Computed values

- HCl-covered InP(110) (8.2 HCl/nm², initially bare), 1.47 nm² cell: r2SCAN+rVV10 (remark: a rebuilt layer, which a real surface needn't reach; this method missed its lab check on level shifts) highest occupied level of the slab's upper half (relative to vacuum) -5.94 eV, lowest unoccupied level of the slab's upper half (relative to vacuum) -4.03 eV
- Cl-adsorbed Si(111) (θ = 2.6 Cl/nm², clean starting surface: 2×2 with adatoms and rest atoms), 1.53 nm² cell: HSE06//r2SCAN+rVV10 (remark: a rebuilt layer, which a real surface needn't reach; r2SCAN+rVV10 missed its lab check on level shifts) highest occupied level of the slab's upper half (relative to vacuum) -5.27 eV, lowest unoccupied level of the slab's upper half (relative to vacuum) -4.36 eV
- bare buckled-dimer Ge(100), p(2×2) cell, following sulfur adsorption to 12.5 × 10¹⁴ cm⁻², 1.28 nm² cell: HSE06//r2SCAN+rVV10 (remark: a rebuilt layer, which a real surface needn't reach; r2SCAN+rVV10 missed its lab check on level shifts) highest occupied level of the slab's upper half (relative to vacuum) -6.16 eV, lowest unoccupied level of the slab's upper half (relative to vacuum) -4.58 eV
- reconstructed SrO-terminated tetragonal SrTiO3(001) after hydroxylation, with bridging OH on two Sr and lattice OH, in which 5.0 OH per nm² have been replaced by Br, 1.21 nm² cell: HSE06//r2SCAN+rVV10 (remark: a rebuilt layer, which a real surface needn't reach) highest occupied level of the slab's upper half (relative to vacuum) -7.54 eV, lowest unoccupied level of the slab's upper half (relative to vacuum) -4.05 eV